Within DFT (r2SCAN), Sc4S3 [Cmmm, orthorhombic] (biaxially strained by -1.5% in the (001) plane) is found to have a lattice constant a of 7.132 Å, a lattice constant b of 10.06 Å, a lattice constant c of 3.683 Å, a density of 3.469 g/cm³, a mean distance to the nearest neighbour of 2.523 Å and a shortest distance from S to its first shell of neighbours of 2.515 Å.